First-principles data

| compound | space group | functional | result |
|---|---|---|---|
| Sc3PtC4 | Immm | r²SCAN | shortest C–C bond length 1.46 angstrom; NN Pt–C separation 2.16 angstrom; NN Sc–C separation 2.31 angstrom |
| La2Pt7Al12 | P-6 | r²SCAN | electronic density of states at the Fermi level N(E_F) 0.24 per eV per atom |